AM05 gives YZn2Ga2 (I4/mmm) (at 1.5 GPa) a density of states N(E) averaged over approximately E_F ± 0.2 eV of 0.240 states/eV per atom.
r2SCAN meta-GGA gives MgAl2SnO6 (R3) (+1% biaxial strain in the (0001) plane) a calculated band gap E_g of 4.0 eV.